Computed values

Formula & System & Theory & Remark & Chain tilt with respect to the substrate normal [deg] \\
\hline
bare W(110) surface & ordered monolayer of the sulfonic acid C6H6O3S (R-SO3H → RSO3* + ½ H2, R = phenyl), 3.54 molecules per nm², 1 per cell & rev-vdW-DF2 & this kind of calculation missed its lab check; such tilts were far too large & 1 \\
bare Pt(111) & ordered monolayer of the thiol C12H26S (R-SH → RS* + ½ H2, R = dodecyl), 5 molecules per nm², 1 per cell & rev-vdW-DF2 & this kind of calculation missed its lab check; such tilts were far too large & 32 \\
bare Au(111) surface & ordered monolayer of the phosphonic acid C12H27O3P (R-PO(OH)2 → RPO3H* + ½ H2, R = dodecyl), 3.43 molecules per nm², 1 per cell & rev-vdW-DF2 & this kind of calculation missed its lab check; such tilts were far too large; without the herringbone reconstruction & 53 \\
WO3(001) (monoclinic, clean surface) & ordered monolayer of the carboxylic acid C7H6O2 (R-COOH → RCOO* + H*, R = phenyl, H* on a surface anion), 1.84 molecules per nm², 1 per cell & rev-vdW-DF2 & this kind of calculation missed its lab check; such tilts were far too large; protons moved, so the layer isn't quite the equation's product & 56 \\
bare Ru(0001) surface & ordered monolayer of the thiol C12H23F3S (R-SH → RS* + ½ H2, R = 12,12,12-trifluorododecyl), 3.97 molecules per nm², 1 per cell & rev-vdW-DF2 & this kind of calculation missed its lab check; such tilts were far too large & 46 \\
bare Mo(110) surface & ordered monolayer of the carboxylic acid C12H24O2 (R-COOH → RCOO* + ½ H2, R = undecyl), 3.58 molecules per nm², 1 per cell & rev-vdW-DF2 & this kind of calculation missed its lab check; such tilts were far too large; a carboxylate has bent over, and binds through its carbon too & 51 \\
bare Co(0001) & ordered monolayer of the sulfonic acid C4H10O3S (R-SO3H → RSO3* + ½ H2, R = butyl), 4.76 molecules per nm², 1 per cell & rev-vdW-DF2 & this kind of calculation missed its lab check; such tilts were far too large & 32 \\
bare monoclinic HfO2(001) & ordered monolayer of the sulfonic acid C12H26O3S (R-SO3H → RSO3* + H*, R = dodecyl, H* on a surface anion), 3.79 molecules per nm², 1 per cell & rev-vdW-DF2 & this kind of calculation missed its lab check; such tilts were far too large & 48 \\